DFT-LDA predicts that BaSrBi2O2Se3 (Cm) (remark: doubtful: it includes the strain energy of another functional's geometry) has an enthalpy of formation of -1.6 eV atom⁻¹.